{"compound": "W3Cr2", "space_group": "P4/mmm", "method": "PET-OMat-S (machine-learned potential)", "minimum optical phonon frequency ω_min at the Γ point (imaginary modes negative) [1/cm]": 54.93}
{"compound": "SiSn", "space_group": "I-4", "system": "+1.6% biaxial strain in the (001) plane, other dimensions held", "method": "HSE06", "calculated bandgap [eV]": 1.0}
{"compound": "Ni3Sn4", "space_group": "C2/m", "system": "-1.2% uniaxial strain along [100]", "method": "SevenNet-l3i5 (machine-learned potential)", "total energy per atom referenced to zero strain [meV per atom]": 0.628, "uniaxial stress σ (positive in tension) [GPa]": -0.920}
{"compound": "Mn2FePtPd2", "space_group": "P4mm", "method": "PBEsol", "remark": "not the ground state; doubtful", "magnetocrystalline anisotropy K per atom (K > 0 for an easy axis) [meV per atom]": 0.485}